| Compound | Symmetry | Method | Remark | Formation energy from the elements [eV atom⁻¹] |
|---|---|---|---|---|
| monoclinic As4BrCa8ClI2 | P2/m, monoclinic | HSE06 | - | -1.66 |
| Cd5S3Te2 | R3m | r²SCAN+SOC | doubtful: it includes the strain energy of another functional's geometry | -0.67 |
| VRh2Ga | I4/mmm | PBEsol | - | -0.57 |
| trigonal AtCoO6Pb | P312, trigonal | r2SCAN | - | -0.81 |